Calculated properties

Formula; Symmetry; System; Method; Substitutional energy [eV]
rock-salt ScS; Fm-3m, cubic; S-site O, 1 in 16; MACE-MPA-0 (machine-learned potential); -1.3